DFT results

[r2SCAN] Ga3Cu2Ti2 (Cmcm, No. 63): EFG Vzz (Cu) = 2.74 ×10²¹ V/m², η of the EFG at Cu = 0.19, Cu NQCC (absolute value) = 14.6 MHz, highest pure quadrupole resonance frequency of copper = 7.34 MHz